| formula | space group | functional | other spins edge below the valence band top [eV] | other spins edge above the conduction band bottom [eV] |
|---|---|---|---|---|
| triclinic C$_{18}$H$_{32}$CuN$_{2}$O$_{8}$P$_{2}$ | P-1 | r2SCAN+rVV10 | 0.16 | 0.20 |
| monoclinic Ca$_{4}$YbO(BO$_{3}$)$_{3}$ | Cm | r²SCAN | 0.38 | 3.88 |
| orthorhombic Ba$_{4}$FeGa$_{2}$S$_{6}$F$_{4}$ | Pnma | r²SCAN | 0.93 | 1.50 |
| monoclinic CrWO$_{4}$ | Pc | r2SCAN+U | 2.55 | 0.71 |